DFT results

With r2SCAN+rVV10, we obtain for an unsupported 8-cation-layer (101) slab cleaved from ferroelectric o-HfO2 (Pca21) (polar c axis, 3 O replaced with F (2 F per O) on each face of a 36 Å² surface cell) (remark: not checked against measurements; it may have no barrier to the lower form; only metastable) a mean cation–F bond length for F with cation coordination number 2, film interior of 2.15 Å and an average Bader charge of F coordinated by 2 cations in the film interior of -0.80 e.